Computed values

With PBE, we obtain for orthorhombic Ni$_{2}$Co$_{2}$Ti$_{3}$Si$_{5}$ (space group No. 25) (+1% biaxial strain in the (001) plane) a lattice constant a of 3.870 Å, a lattice constant b of 3.937 Å, a lattice constant c of 11.27 Å, a density of 5.019 g/cm³, a mean distance to the nearest neighbour of 2.378 Å and a shortest distance from Ti to its first shell of neighbours of 2.365 Å.
Calculations on a 2D sheet of Nb$_{2}$Ta$_{2}$SSe$_{7}$ with PBEsol yield a lattice constant a of 6.830 Å, a lattice constant b of 11.83 Å, a mean distance to the nearest neighbour of 2.538 Å and a height between the outermost atoms of 3.355 Å.
With PBEsol, we obtain for tetragonal SnTiPb$_{2}$O$_{6}$ (space group No. 107) a lattice constant a of 5.652 Å, a lattice constant c of 8.083 Å, a density of 8.706 g/cm³, a mean distance to the nearest neighbour of 2.073 Å, a shortest distance from O to its first shell of neighbours of 1.873 Å and a longest distance from O to its first shell of neighbours of 2.058 Å.
With PBEsol, we obtain for tetragonal CsAuCl3 perovskite (space group I4/mmm) a lattice constant a of 7.322 Å, a lattice constant c of 10.83 Å, a density of 4.991 g/cm³, a mean distance to the nearest neighbour of 2.592 Å, a shortest distance from Au to its first shell of neighbours of 2.294 Å and a longest distance from Au to its first shell of neighbours of 2.333 Å. Experimentally, CsAuCl3 (I4/mmm) has a = 7.495, c = 10.88 Å (tetragonal distorted perovskite, powder X-ray diffraction).